With r2SCAN, we obtain for K2Hf2BrCl5 [#38] a mean distance from Br to its 2 nearest neighbours of 2.767 Å.